Compound  Space group  Functional  Atomic volume [A^3/atom]
AgInAl5  P4/mmm  hybrid DFT (HSE06)  19.4
LiSb3O4Cl2  Amm2  hybrid DFT (HSE06)  16.5